We ran SOGGA on a neutral vacant Sb site (Va_Sb) (site 3 of 3) in In6AlSb7 (R3, No. 146) (42-atom cell) and found that its calculated gap between filled and empty levels is 0.000 eV.
We ran HSE06 on a neutral vacant O site (Va_O) (4-fold site) in SrPtO3 (Cmcm, No. 63) (30-atom cell) and found that its calculated gap between filled and empty levels is 0.159 eV.
We ran r2SCAN+rVV10 on Pd3AgS4 (P42/m) and found that its calculated gap between filled and empty levels is 0.000 eV.
When a neutral vacant Sn site (Va_Sn) (site 2 of 2) in MgZnSn3O8 (Cm, No. 8) (26-atom cell) is calculated with PBE0, the calculated gap between filled and empty levels is 2.075 eV, the net spin moment of the cell is 4 μB and the largest spin moment on one atom is 0.848 μB.
We ran DD-RSH-CAM on a neutral vacant Ti site (Va_Ti) in Ba3Ti2PbO9 (Amm2, No. 38) (30-atom cell) and found that its calculated gap between filled and empty levels is 1.500 eV, its net spin moment of the cell is 4 μB and its largest spin moment on one atom is 0.899 μB.
When P substituting for Cu in 2H-YCuO2 (P63/mmc) (1 in 8) is calculated with SOGGA, the calculated gap between filled and empty levels is 0.253 eV.
We ran WC on Rh substituting for Ga in InGaZnO4 (R3m) (1 in 4) and found that its calculated gap between filled and empty levels is 0.199 eV.
We ran OFR2 on a S substitutional on N (S_N) (site 3 of 5) in In3Ga2N5 (R3m, No. 160) (6.67% S) and found that its calculated gap between filled and empty levels is 0.000 eV.
We ran HSEsol on ZrRh3B (Pm-3m, No. 221) and found that its calculated gap between filled and empty levels is 0.000 eV.
When a Si substitutional on Ti (Si_Ti) in inverse perovskite Ti3InN (1 in 24) is calculated with HSEsol (remark: doubtful: the moment doesn't fit the electron count, so bands are partly filled on this k-mesh), the calculated gap between filled and empty levels is 0.000 eV, the net spin moment of the cell is 3.75 μB and the largest spin moment on one atom is 0.582 μB.
When a neutral vacant I site (Va_I) in LiIO3 (P3, No. 143) (30-atom cell) is calculated with B3LYP, the calculated gap between filled and empty levels is 0.000 eV, the net spin moment of the cell is 1 μB and the largest spin moment on one atom is 0.093 μB.
When a Sb substitutional on Se (Sb_Se) in stannite Cu2ZnSnSe4 (1 in 16) is calculated with WC, the calculated gap between filled and empty levels is 0.000 eV.
When a neutral Mg-on-Co antisite in Mg2CoH5 (P4/nmm) (32-atom cell) is calculated with HSE06 (remark: doubtful: the moment doesn't fit the electron count, so bands are partly filled on this k-mesh), the calculated gap between filled and empty levels is 0.000 eV, the net spin moment of the cell is 0.750 μB and the largest spin moment on one atom is 0.180 μB.
When a Sb substitutional on Sn (Sb_Sn) (site 2 of 2) in PbCdSn2Se4 (Pm, No. 6) (1 in 8) is calculated with HSE06, the calculated gap between filled and empty levels is 0.000 eV.
When a F substitutional on C (F_C) in Sc4C3 (I-43d, No. 220) (1 in 12) is calculated with HSE06, the calculated gap between filled and empty levels is 0.000 eV.
We ran r²SCAN on a Si substitutional on Ge (Si_Ge) in BaAu2GeTe4 (I222, No. 23) (1 in 4) and found that its calculated gap between filled and empty levels is 0.184 eV.
We ran HSE12s+SOC on a Bi substitutional on Sb (Bi_Sb) (site 3 of 3) in Ga6AlAs4Sb3 (Cm, No. 8) (1 in 9) and found that its calculated gap between filled and empty levels is 0.111 eV.
When a Ti substitutional on In (Ti_In) (next to 3 As and 1 P) in In4Ga3P3As4 (Cm, No. 8) (1 in 12) is calculated with HSE06, the calculated gap between filled and empty levels is 0.754 eV and the net spin moment of the cell is 1 μB.
We ran GGA-PBEsol on Ni substituting for Cr in Mg2InCr3S8 (R-3m) (1 in 6) (remark: not the ground state; doubtful: the moment doesn't fit the electron count, so bands are partly filled on this k-mesh) and found that its calculated gap between filled and empty levels is 0.000 eV.
We ran DD-RSH-CAM on a K substitutional on Nb (K_Nb) in ilmenite LiNbO3 (1 in 8) and found that its calculated gap between filled and empty levels is 0.000 eV, its net spin moment of the cell is 2 μB and its largest spin moment on one atom is 0.586 μB.
We ran HSE06 on a neutral vacant Ge site (Va_Ge) (site 8 of 11) in Ge11Si5 (Cm, No. 8) (48-atom cell) (remark: doubtful: the moment doesn't fit the electron count, so bands are partly filled on this k-mesh) and found that its calculated gap between filled and empty levels is 0.000 eV, its net spin moment of the cell is 1 μB and its largest spin moment on one atom is 0.158 μB.
When a neutral P vacancy (site 2 of 2) in RhAsP (P1) (36-atom cell) is calculated with HSE06, the calculated gap between filled and empty levels is 0.000 eV.
When a K substitutional on Cs (K_Cs) in Cs2MoCl4Br2 (I4/mmm, No. 139) (1 in 8) is calculated with r2SCANh, the calculated gap between filled and empty levels is 1.108 eV, the net spin moment of the cell is 8 μB and the largest spin moment on one atom is 1.523 μB.
When Al substituting for Sn in Pb4SnS4Se (C2) (1 in 5) is calculated with r²SCAN, the calculated gap between filled and empty levels is 0.000 eV.
We ran LDA on a P substitutional on C (P_C) (next to 1 H) in ZnC4H2O4 (C2/c, No. 15) (6.25% P) and found that its calculated gap between filled and empty levels is 0.608 eV.
We ran LAK on a neutral vacant Se site (Va_Se) (site 1 of 3) in Pb6Se5Te (C2/m, No. 12) (36-atom cell) and found that its calculated gap between filled and empty levels is 0.048 eV.
We ran HSE06 on a P substitutional on C (P_C) (site 2 of 2) in AgC2O2 (P21/c, No. 14) (6.25% P) and found that its calculated gap between filled and empty levels is 1.514 eV, its net spin moment of the cell is 1 μB and its largest spin moment on one atom is 0.205 μB.
When a Si substitutional on Al (Si_Al) in Ca2AlGeP (P-1, No. 2) (1 in 6) is calculated with HSE06, the calculated gap between filled and empty levels is 0.000 eV.
We ran DD-r2SCANH on a neutral vacant Al site (Va_Al) in Cu2InAlO4 (Pmma, No. 51) (32-atom cell) and found that its calculated gap between filled and empty levels is 0.000 eV, its net spin moment of the cell is 3 μB and its largest spin moment on one atom is 0.296 μB.
We ran r2SCAN+SOC on a neutral Ti vacancy in Ti4PdS8 (F-43m) (52-atom cell) and found that its calculated gap between filled and empty levels is 0.000 eV.
When In5Al2P4Sb3 (Cm) is calculated with HSE06, the calculated gap between filled and empty levels is 0.156 eV.
When a Sc substitutional on Ho (Sc_Ho) in HoBi2O4Cl (P4/mmm, No. 123) (1 in 4) is calculated with r²SCAN, the calculated gap between filled and empty levels is 1.597 eV.